First-principles data

r²SCAN predicts that monoclinic IrCa₃SrO₆ (space group C2, #5) has a magnetic moment per atom of 0.00 Bohr magnetons per atom. r²SCAN predicts that triclinic Ir₂Li₆O₇ (space group P1̄, #2) has a m*_DOS (electrons) of 7.9 m0, a conduction-band effective DOS at 300 K of 5.6e+20 per cm³, an energy separation between the two lowest conduction bands of 1.23 eV, an effective mass (holes) of 4.1 m0, a density of states effective mass of holes of 5.5 m0 and an effective density of states in the valence band at 300 K of 3.3e+20 per cm³. r²SCAN gives trigonal ordered SrIn₁.₅Al₀.₅ (space group P3m1, #156) a modulus of rigidity (G) of 33.4 GPa, a Young modulus of 78.7 GPa, a Poisson ratio (ν) of 0.18, a theoretical density of 5.28 g/cm^3, a K of 39.9 GPa and a universal anisotropy index (5G_V/GR + KV/KR − 6) of 0.38. r²SCAN predicts that rhombohedral Cu₈Mg₃Sc (space group R3m, #160) has a Sc 3d contribution to N(EF) in states per eV per Sc atom of 1.61 and a Cu 3d contribution to N(EF) in states per eV per Cu atom of 0.14. r²SCAN gives orthorhombic PdMnAs₂ (space group Pmn2₁, #31) a Mn atomic magnetic moment μ(Mn) of 3.68 μ_B. r²SCAN predicts that tetragonal Pt₉CoMn₂ (space group P4/mmm, #123) has a Co–Pt nearest-neighbor distance of 2.73 Å, a minimum Pt–Pt interatomic distance of 2.73 Å and a Mn–Pt nearest-neighbor distance of 2.75 Å. r²SCAN gives tetragonal Zn₅Ni₄Co (space group P4/mmm, #123) a small-sphere absorption in water over the 400–700 nm range of 23 μm²/μm³ and a small-sphere absorption in water over the 700–1350 nm range of 5.1 μm²/μm³. r²SCAN + spin-orbit coupling gives cubic CrNaFr₂Cl₆ (space group Fm3̄m, #225) an orbital magnetic moment of chromium with spins along c of -0.018 μ_B and an orbital magnetic moment of chromium with spins along the a axis of -0.018 μ_B.